[r²SCAN-D4//ωB97X-D3(BJ)] gas-phase ligand exchange AlF3 + Si(CH3)3(N(CH3)2) → Al(N(CH3)2)F2 + SiF(CH3)3 (remark: not checked against measurements): 298 K reaction enthalpy = -21.8 kJ/mol
[HSE06 on r²SCAN geometries] amorphous multicomponent oxide with In, Ga and Zn cations in a mole ratio of 3:1:1, O atom (bonded to 3 In; 2.67 Å from the defect) at an O vacancy with one H 2.9 Å away (charge -1; as H on metal; the missing O was bonded to 2 In, 1 Ga and 1 Zn; the metals nearest to the vacant site are In at 1.4 Å, Ga at 1.7 Å, In at 2.5 Å, Zn at 2.5 Å and In at 3.6 Å) (remark: such values missed their lab check; a learned potential made the glass; metals trap two of the electrons, and in HSE06 such forms are almost never as stable as charge +1): ¹⁷O quadrupolar coupling constant C_Q = 6.20 MHz
[HSE06] monoclinic ZrO2 (space group P21/c, #14), titanium–carbon defect pair (Ti(Zr)–C(O)), charge +1, spin 1/2, on the O site with 3 Zr at a mean 2.09 Å, about C1 symmetry, nucleus: Zr with 6 O at 2.04 to 2.28 Å and 1 C at 2.39 Å, 2.39 Å from the atom with the most spin (remark: hardly checked against measurements for such a metal; this charge is never the stable one; the isotropic part is numerically unsure by about 3 MHz; the isotropic part lacks core polarization): ⁹¹Zr isotropic hyperfine coupling constant = -12.6 MHz
[HSE06 ΔSCF on r²SCAN geometries] amorphous multicomponent oxide with In, Ga and Zn cations in a mole ratio of 2:3:1, Ga atom (neighbours O at 1.80, 1.81, 1.82 and 1.91 Å; nearest metal Ga at 2.81 Å; 2.28 Å from the defect) at an O vacancy (charge +2; the missing O was bonded to 1 In and 2 Ga; nearest metals Ga at 2.3 Å, Ga at 2.4 Å, In at 2.6 Å, Zn at 2.8 Å and Ga at 3.1 Å) (remark: not checked against measurements; a learned potential made the glass; includes a lasting rearrangement of the glass; without the cell's charged background, about 0.2 eV higher per unit of positive charge): EB(Ga 2p) − ⟨EB(Ga 2p, defect-free film)⟩ = 0.01 eV
[r²SCAN+rVV10] hydroxylated monoclinic HfO2(-111), with 2.3 terminal OH and 2.3 bridging OH per nm², surface O atom (bonded to Hf, and to Si of the adsorbate; accepting an H bond from O; level with the adsorbate-free surface's top heavy atom) beside the adsorbed product of the step O-SiH2(NEt2)* + H2O → O-SiH2(OH)* + HNEt2 (earlier: SiH2(NEt2)2 binds at O-H and loses NEt2 as HNEt2), coverage 0.76 per nm² (remark: the product may have lower forms): interatomic distance between bonded O and Hf atoms = 2.02 Å, substrate–adsorbate bond distance d(O–Si) = 1.64 Å, r(H···A) as hydrogen-bond acceptor from O–H = 2.25 Å
[binary-encounter-Bethe (BEB) theory on G0W0 levels//ωB97X-D3(BJ)] gaseous Ge(CH2Ph)Cl3, name: (benzyl)trichlorogermane (remark: not checked against measurements): electron-impact ionization rate constant (Maxwellian EEDF, Te = 2 eV) = 7.3e-16 m³/s, electron-impact ionization rate constant (Maxwellian EEDF, Te = 3 eV) = 6e-15 m³/s, electron-impact ionization rate constant (Maxwellian EEDF, Te = 5 eV) = 4e-14 m³/s, electron-impact ionization rate constant (Maxwellian EEDF, Te = 10 eV) = 2.1e-13 m³/s
[r2SCAN] amorphous oxide of In and Ga in the atomic ratio 1:2, O atom (bonded to 2 In and 2 Ga; 2.54 Å from the defect) at interstitial H (charge +1; as a hydroxyl; nearest metals Ga at 2.3 Å, In at 2.7 Å, Ga at 3.1 Å, In at 3.3 Å and Ga at 3.3 Å) (remark: not checked against measurements; a learned potential made the glass; without the cell's charged background, about 0.2 eV higher per unit of positive charge; with the core hole its sign may differ): initial-state contribution to the O 1s binding energy shift from the average over O atoms in the defect-free film = 0.22 eV, O 1s BE shift (initial state only, same atom, defective minus pristine) = 0.04 eV
[HSE06] AlN, zirconium–calcium defect pair (Zr(Al)–Ca(Al)), Q = -1, S = 1/2, point group ~Cs: total spin population on the Al atoms = 0.18 electrons, total spin population on the Ca atoms = 0.03 electrons, total spin population on the N atoms = 0.26 electrons, total spin population on the Zr atoms = 0.54 electrons
[HSE06] O interstitial defect in the vicinity of the orthorhombic Hf0.5Zr0.5O2(100)/a-SiO2 interface, 0.8 Å into amorphous SiO2 from interface 2, bonded to 1 O + 1 Si at charge +2 and to 1 Hf + 2 Si at charge -2 (remark: one site in one model; this method missed its lab check): isotropic O-17 hyperfine coupling constant of the atom with the largest spin density, charge state +1 = -54.7 MHz
[LC-ωPBE-D3(BJ)/SMD//B3LYP-D4] aqueous cleavage of the Si-Sb bond of SiF3-SbH2 (a cluster model of antimony-doped silicon) by F⁻, plus 3 explicit H2O, etchant conc. 1 M, proceeding associatively on a path other than the lowest found (remark: this method missed its lab check; rough, as a constrained structure stands in for a saddle): Gibbs energy of activation at 25 °C taken as the largest increase from the reactants or any preceding minimum = 43.8 kJ/mol
[PBEsol] layered hexagonal Al0.75Sc0.25N kept flat, O substituting on 6.25% of the anion sites, with vacancies on 2.08% of the cation sites compensating, epitaxially strained to the (0001) plane of the wurtzite phase at +2% biaxial strain, single Al35Sc12N45O3 SQS (remark: not checked against measurements): unit-cell parameter a = 3.292 Å, c-axis lattice parameter = 4.359 Å
[rev-vdW-DF2] SiO2(101) (α-cristobalite, 4.9 single silanols/nm²), band of the Si-O stretch of O bonded to Hf and Si (mixed with the Hf-O stretch of O bonded to Hf and Si; one mode per cell) at the reacting site after the step O-Hf(NEtMe)(OH)2* + H2O → O-Hf(OH)3* + HNEtMe (earlier: Hf(NEtMe)4 binds at O-H and loses NEtMe as HNEtMe, then H2O replaces the grafted group's NEtMe with OH, releasing HNEtMe (twice)), computational cell 1.6 nm² in area (remark: such values missed their lab check in r2SCAN+rVV10; the product may have lower forms): ν̃_harm = 1016 cm^-1
[harmonic transition-state theory on r²SCAN+rVV10//rev-vdW-DF2] decomposition of surface-bound CH3CH2OH to surface-bound CH3CH2O and H on Ru(0001) with 2.0 coadsorbed CH2CHCHCH2 per nm², slab area 1.02 × 10⁻¹⁴ cm² per cell (remark: the same calculation in rev-vdW-DF2 missed its lab check on clean surfaces' barriers; any barrier to entering the layer is left out): log10 of the reactive sticking probability at 300 °C, assuming no blocking by the layer = -0.7
[r²SCAN+rVV10] rhombohedral Sb2Te3, nickel on the antimony site (Ni(Sb)): no. of unpaired electrons for defect charge -1 = 2, no. of unpaired electrons for defect charge -3 = 0.0, on-site magnetic moment of Ni in the -1 charge state, integrated over the PAW sphere = 1.21 μ_B
[harmonic transition-state theory on RPBE//rev-vdW-DF2] decomposition of surface-bound HCOOH to surface-bound COOH and H on Rh(111) with 3.0 coadsorbed PF3 per nm², slab area 1.01 × 10⁻¹⁴ cm² per cell: log10(kf/s⁻¹) at 200 °C = 6.9, log10(kf/s⁻¹) at 300 °C = 7.9, log10(kf/s⁻¹) at 400 °C = 8.6, 300 °C reverse rate constant per site at unit coverages, log10(k/s⁻¹) = 3.9
[ωB97M-V/SMD//B3LYP-D4] aqueous cleavage of the Ga-O bond of Ga(OH)2(H2O)-OZn(OH)(H2O)2 (a cluster model of an oxide of In, Ga, Zn or Sn, such as IGZO or ITO) by oxalic acid, with 3 extra explicit water molecules and 1 M etchant, route where the new group first attaches to the metal (remark: this method missed its lab check; includes the metal's uptake of water; the metal may hold too few waters; forms with a further bridge, which can be much lower, were left out): reactant-complex free energy at 25 °C, referenced to the free reactants = -64.4 kJ/mol, ΔG‡(TS1) vs. separated reactants (Ga–O formation, 25 °C) = -30.6 kJ/mol, free energy of intermediate 2, with the bond unbroken and a new non-aqua ligand on the metal centre, relative to the isolated reactants at 25 °C = -91.6 kJ/mol, ΔG‡ for Ga-O cleavage with H transfer via TS3 measured from the separated reactants at 25 °C = -37.9 kJ/mol, relative Gibbs energy of the post-reaction complex (25 °C, separated reactants as zero) = -72.2 kJ/mol